DFT results

Formula  Space group  Method  Mean atomic volume [A^3/atom]
FGeH6N  R3m  vdW-DF3-opt1  10.1